Calculated properties

## Si₃N₄ (amorphous, 4.3 NH₂ + 4.3 NH per nm²), N atom (in C6H18HfN3; bonded to 2 C and Hf, and to Si of the surface) of the adsorbed product of the step N-H* + Hf(NMe2)4 → N-Hf(NMe2)3* + HNMe2, surface concentration Γ = 0.86 nm⁻²
PBEsol ΔSCF on r2SCAN+rVV10 geometries results
remark: not checked against measurements; one small patch, and a learned potential made the glass; the surface is metastable, as it has a lower form; the product may have lower forms
ΔEB(N 1s) vs. N bonded to 2 C and 1 Hf in Hf(NMe2)4(g): -0.41 eV

## fully oxygen-covered TiN(111), with the O adatoms extending the N sublattice and a third of them carrying H, N atom (in C6H18HfN3; bonded to 2 C and Hf; one of 3 alike) of the adsorbed product of the step O-H* + Hf(NMe2)4 → O-Hf(NMe2)3* + HNMe2, surface concentration Γ = 1.08 nm⁻²
PBEsol ΔSCF on r2SCAN+rVV10 geometries results
remark: not checked against measurements; an idealized termination; the product may have lower forms; the hole is probably overscreened in this small cell
ΔBE(N 1s) vs. N bonded to 2 C and Hf in Hf(NMe2)4(g) after adding Φ of the adsorbate-free surface: -0.77 eV